Calculated properties

At the r2SCAN level, Li2BaF4 [Ama2, #40] shows a mass density of 4.61 g/cc and a cohesive energy of 4.78 eV atom⁻¹.